## dissociative electron capture by InCl(OH)2 in the gas phase giving InCl(OH) + OH⁻
CCSD(T)//ωB97X-D3(BJ) results
remark: not checked against measurements
thermochemical threshold energy at 0 K: 1.81 eV

## gas-phase dissociative electron attachment e⁻ + c-C4H6F2 → C4H6F (SMILES F[C]1CCC1) + F⁻, parent molecule: 1,1-difluorocyclobutane
ωB97M-V//ωB97X-D3(BJ) results
remark: not checked against measurements
thermochemical threshold energy at 0 K: 1.94 eV